Computed values

Calculations on a Zn atom (neighbours O at 1.94, 2.10 and 2.13 Å; H at 1.68 Å; nearest metal Zn at 2.71 Å; 1.68 Å from the defect) at interstitial H (charge -1; as H on metal; nearest metals Zn at 1.7 Å, Zn at 2.0 Å, Zn at 2.2 Å, Zn at 3.0 Å and Ga at 3.2 Å) in amorphous Ga-Zn mixed oxide with a molar Ga-to-Zn ratio of 1:5 with DFT (r2SCAN) (remark: not checked against measurements; a learned potential made the glass; usually not the lowest form at this charge; without the cell's charged background, about 0.2 eV higher per unit of positive charge; with the core hole its sign may differ) yield an initial-state Zn 1s binding energy relative to the average for zinc in the defect-free film of 0.18 eV and a Zn 1s binding energy shift in the initial-state approximation, relative to the same atom without the defect of -0.18 eV.
With B2GP-PLYP-D3(BJ)//ωB97X-D3(BJ), we obtain for the gas-phase dissociative ionization e⁻ + Ru(cod)(CO)2 → Ru(cod)(CO) + CO⁺ + 2 e⁻ (cod: 1,5-cyclooctadiene) (remark: not checked against measurements) a thermodynamic energy threshold E_thr at 0 K of 15.92 eV.
With HSE06 on r2SCAN+rVV10 geometries, we obtain for an antiparallel bilayer of HfS2 in AbC AcB stacking (under a vertical pressure of 4 GPa, sites lettered from the bottom, anions in capitals) (remark: not checked against measurements) a computed Eg of 2.03 eV.
Calculations on an O atom (bonded to 1 In, 1 Ga and 1 Zn; 2.43 Å from the defect) at an O vacancy holding one H (charge -1; as H on metal; the missing O was bonded to 2 In, 1 Ga and 1 Zn; nearest metals Zn at 2.1 Å, Ga at 2.2 Å, In at 2.6 Å, Ga at 3.2 Å and In at 3.2 Å) in amorphous InGaZnO4 of low density (4.75 g/cm³) with HSE06 on r2SCAN geometries (remark: such values missed their lab check; a learned potential made the glass; it may ionize in a larger cell; metals trap two of the electrons, and in HSE06 such forms are almost never as stable as charge +1; includes a lasting rearrangement of the glass) yield a ¹⁷O NMR quadrupolar coupling parameter C_Q of 5.26 MHz.
Calculations on an O atom (bonded to 2 In and 2 Zn at 1.96 to 2.21 Å) in amorphous In-Ga-Zn-O (In:Ga:Zn = 4:2:3) (pristine, quenched model 4) with DFT (r2SCAN) (remark: such values missed their lab check; a learned potential made the glass) yield a ¹⁷O NMR quadrupolar coupling parameter C_Q of 2.81 MHz and an EFG asymmetry parameter η of 0.83.
Calculations on the reaction HfCl4 → HfCl3* + Cl* at a full inhibitor layer of acetic acid (bound by AcOH → C2H3O2* + ½ H2; 7.4 per nm²), less one molecule per cell, on bare W(110) (1.48 nm² cell, gas at 10 Pa) with transition-state theory on rev-vdW-DF2//r2SCAN+rVV10 (remark: not checked against measurements; the inhibitors move aside, over an unknown barrier; with estimated vibrations) yield a log10 of the first-order rate constant for reaction of the adsorbed species, in s⁻¹, at 250 °C of -10.8.
With DFT (r2SCAN), we obtain for an O atom (bonded to 3 In; 3.20 Å from the defect) at an O vacancy (charge +2; the missing O was bonded to 2 In and 1 Zn; nearest metals In at 2.1 Å, Zn at 2.2 Å, In at 2.6 Å, In at 3.3 Å and In at 3.4 Å) in amorphous In-Ga-Zn oxide (In:Ga:Zn = 10:1:1) (remark: such values missed their lab check; a learned potential made the glass) a ¹⁷O NMR quadrupolar coupling parameter C_Q of 5.11 MHz and an EFG asymmetry parameter η of 0.10.
Calculations on gaseous IrH(CO)3 (name: tricarbonylhydridoiridium) with ωB97X-D3(BJ) yield a distance between Ir and H of 1.648 Å, an iridium–carbon distance (centre to ligand) of 1.931 Å, a smallest carbon–iridium–carbon angle of 97 degrees, a largest C–Ir–C bond angle of 167 degrees, a narrowest C–Ir–H angle of 83 degrees and a ∠(C–Ir–H)_max of 180 degrees.
With transition-state theory on HSE06-D3(BJ)//r2SCAN+rVV10, we obtain for the reaction O-H* + Si(nPr)Cl3 → O-Si(nPr)Cl2* + HCl (Si(nPr)Cl3 = trichloro(propyl)silane) on SiOCH model surface of methylated a-SiO₂ (2.8 Si-CH₃/nm², 1.4 OH/nm²) (1.45 nm² supercell, gas pressure 10 Pa) (remark: r2SCAN+rVV10 missed its lab check on sticking probabilities; one patch of a glass that a learned potential made; the slab may have a lower form) an Arrhenius activation energy Ea with the adsorbed state as initial state, T = 250 °C of 1.13 eV, a log10 of the first-order rate constant for reaction of the adsorbed species, in s⁻¹, at 250 °C of 0.2, a log10 of the reverse rate constant in s⁻¹ at 250 °C of -2.2 and a log10 of the reaction probability at 250 °C of -10.5.
Calculations on Me2AlCl on Si(111) whose top Si atoms each carry one Cl (undissociated, 0.87 molecules/nm²) with ωB97M-V//r2SCAN+rVV10 (remark: not checked against measurements; counts from the monomer, though the vapour can be largely dimers) yield a binding energy to the surface (negative if bound) of -0.43 eV.
With TASK, we obtain for interstitial C near the interface of SiO2 on the polar faces of 4H-SiC (0.5 Å into the 4H-SiC from interface 1, the Si face, (0001), of 4H-SiC against SiO2, bonded to 2 C + 1 Si at charge +2, bonded to 1 C + 3 Si at charge -2) (remark: one site in one model; a lower state of another sort isn't counted; the same calculation in HSE06 missed its lab check) an effective U for charge state 0 of 1.26 eV.
Calculations on the P21/c monoclinic phase of HfO₂ with Ce dopants occupying 3.12% of cation sites (fully relaxed Hf₃₁CeO₆₄ supercell, one special quasi-random structure) with DFT (LDA) (remark: not checked against measurements) yield an energy referenced to the polar Pca21 structure of -41.5 meV per formula unit.
Calculations on O interstitial solute at the Sigma 5 (310) symmetric tilt grain boundary with tilt axis [001] in CsCl-type RhAl (0.84 nm² per solute atom) with DFT (PBEsol) (remark: not checked against measurements) yield a segregation energy at the most stable site, relative to an interstitial site in bulk RhAl (negative = favourable) of -2.87 eV.
Calculations on nitrogen at the Σ11 [11̄0](113) symmetrical tilt grain boundary in body-centered cubic molybdenum (interstitial, 1.01 solute atoms/nm²) with DFT (r2SCAN) yield a smallest distance between an nitrogen atom and any molybdenum atom of 2.12 Å, a Bader charge on the nitrogen solute of -1.52 e and a grain boundary expansion relative to the clean boundary, measured along the boundary normal of 0.02 Å.
Calculations on Sr_Hf–V_O pair at the 180° (010) DW in polar o-phase Hf₀.₅Zr₀.₅O₂ (Pca2_1) (tetragonal distortion in antiphase across a Pbca-like boundary, polar layers not offset, cation planes alternating along the c axis, net charge 0, pair at nonpolar parent coordinates (0, 0, 0) and (0.25, -0.25, -0.25), O site of coordination number 3, 53 Å² of boundary per pair, boundary motion with O traversing the cation plane) with LDA on r2SCAN+rVV10 geometries (remark: not checked against measurements) yield a pristine-wall migration barrier for the same area of wall of 0.766 eV.
Calculations on Ti(CH₃)Cl₃ adsorbed on the N/Ti-terminated TiN(100) surface with detailed balance with unit sticking on RPBE//rev-vdW-DF2 (remark: the same calculation in rev-vdW-DF2 missed its lab check on binding energies) yield a log10 k_des(200 °C) in s⁻¹ of 2.6, a log10 k_des(300 °C) in s⁻¹ of 5.4 and a log10 k_des(400 °C) in s⁻¹ of 7.4.
Calculations on InP (F-43m) with C on 3.7% of the P sites (7.3×10²⁰ cm⁻³) (periodic array of neutral dopants, at the undoped r2SCAN+rVV10 lattice, no spin-orbit coupling) with TASK on r2SCAN geometries (remark: not checked against measurements) yield a Fermi level penetration into the valence band (rigid bands of the pure host, same hole density) of 0.205 eV and a density of states at the Fermi energy for a rigid-band model of the pristine host with equal hole density of 5.5e+21 per eV per cm³.
With ωB97X-D3(BJ), we obtain for gaseous Ru(NH3) (name: ammineruthenium) (remark: a ground state's spin is unsure) a distance between Ru and N of 2.398 Å.
With DFT (r2SCAN), we obtain for the hcp Ru(0001) / about 10 Å of melt-quenched Ta2ON / hcp Ru(0001) junction (the lowest in energy of 3 small samples, listed from the bottom up, close-packed rows parallel) (remark: a learned potential made the glass) a mean Bader charge of the interlayer's O atoms of -1.30 e, a mean Bader charge of the interlayer's Ta atoms of 1.74 e and a mean Bader charge of the interlayer's N atoms of -1.67 e.
Calculations on the reaction Ru(C6H6)(chd)* → Ru(cyclo[CCHCHCHCHCH])(chd)* + H* on Ru(0001) precovered with 3.8 NH per nm² (1.59 nm² cell, chd: 1,3-cyclohexadiene) with RPBE//rev-vdW-DF2 (remark: the reactant is unbound in this method, so this means little) yield an intrinsic activation energy of the surface step, from the adsorbed reactant of 0.47 eV.
With RPBE//r2SCAN+rVV10, we obtain for the reaction OH* + BuSH → SBu* + H2O (BuSH = butanethiol) on disordered RuO₂ on Ru(0001) with an OH density of 3.8 nm⁻² (ruthenium native-oxide model) (simulation cell cross-section 1.57 nm²) (remark: not checked against measurements; its electronic state is in doubt; one patch of a glass that a learned potential made) an E(adsorbed products) − E(separated reactants) of -0.44 eV.
Calculations on an isolated pair of neutral C and K atoms (lowest electronic state found, classical scattering by the repulsive part of the potential, by centre-of-mass energy) with scalar-relativistic CCSD(T) (remark: not checked against measurements) yield a diffusion cross section at 100 eV of 2.06 Å², a diffusion cross section at 300 eV of 1.13 Å², a diffusion cross section at 1000 eV of 0.452 Å² and a diffusion cross section at 3000 eV of 0.174 Å².
Calculations on e + HfCl₃Br → Cl + HfCl₂Br+ + 2e (dissociative ionization, gas phase) with ωB97M-V//ωB97X-D3(BJ) (remark: not checked against measurements) yield a thermodynamic energy threshold E_thr at 0 K of 12.94 eV.
Calculations on Ta(NH₂)F₂ on N-terminated ε-TaN(101̄1) with optB88-vdW//rev-vdW-DF2 (remark: the same calculation in rev-vdW-DF2 missed its lab check) yield a formation energy ΔEf with respect to solid tantalum and gaseous HF, NH₃ and H₂ of -5.62 eV.
Calculations on interstitial H next to interstitial H in alpha-Al2O3 in R-3c (charge -1, spin 1/2, about C1 symmetry, nucleus: H with 2 Al at 1.65 Å, part of the defect, 5.11 Å from the atom with the most spin) with PBEsol on HSE06 geometries (remark: this charge is never the stable one) yield an isotropic component of the ¹H hyperfine tensor of 0.51 MHz, a ¹H dipolar hyperfine coupling T (A∥ = a_iso + 2T) of 0.56 MHz and a ∫(ρ↑ − ρ↓) dV over the atom's Voronoi cell of 0.000 electrons.
Calculations on Cr_ad on free-standing ML h-BN with r2SCAN+rVV10 with spin–orbit coupling (remark: the electrons may not be bound; the conduction band edge is a weakly bound state; such values missed their lab check) yield an acceptor level (0/-) below Ec of -0.05 eV.
Calculations on Co on Sc's site in ScAl7N8 in Cm (an ordered alloy) with hybrid DFT (HSE06) (remark: this method missed its lab check on levels) yield a 300 K emission peak width (FWHM) for capture of a CBM electron by the 0 charge state of 0.57 eV.
With optB88-vdW//r2SCAN+rVV10, we obtain for tetrakis(dimethylamido)hafnium adsorbed on a full inhibitor layer of acetylacetone (enol) (bound by Hacac + OH* → C5H7O2* + H2O; 4.1 per nm²), less one molecule per cell, on a-MoO₃ with 4.1 OH/nm² (Mo native oxide model) (simulation cell cross-section 1.46 nm²) (remark: not checked against measurements; includes a rearrangement of the surface; one patch of a glass that a learned potential made; the inhibitor has turned some surface atoms into loose molecules, and may etch) a molecular ΔE_ads (negative for binding) of -1.38 eV.
Calculations on the Be–Au pair (neutral atoms, isolated) (lowest-energy electronic solution found, vs. two non-interacting atoms) with scalar-relativistic PBE0 (remark: not checked against measurements) yield an interatomic potential at 1 Å of 40.42 eV, an interatomic potential at 1.1 Å of 24.63 eV, an interatomic potential at 1.2 Å of 14.75 eV, an interatomic potential at 1.3 Å of 8.420 eV, an interatomic potential at 1.4 Å of 4.309 eV and an interatomic potential at 1.5 Å of 1.626 eV.
Calculations on a Si dangling bond (backed by two Si and one O) near the interface of SiO2 on Si(001) (model 3) (0.8 Å into the Si from interface 2) with hybrid DFT (HSE06) (remark: one site in one model; this method failed its lab check) yield a (+1/0) charge transition level above the Si VBM of 0.55 eV.
With ωB97M-V//ωB97X-D3(BJ), we obtain for the gas-phase dissociative ionization e⁻ + BCl3(NHMe2) → BCl3⁺ + HNMe2 + 2 e⁻ (remark: not checked against measurements) a thermodynamic energy threshold E_thr at 0 K of 12.78 eV.
Calculations on an O vacancy in baddeleyite-type hafnia (3-fold Hf-coordinated O site, mean distance 2.08 Å, total magnetic moment 1 μB for q = +1 and 0 μB for q = 0, metastable configuration for q = 0) with DD-r2SCAN (remark: such values missed their lab check) yield a 0 K emission peak width (FWHM) for capture of a CBM electron by the +1 charge state of 0.47 eV.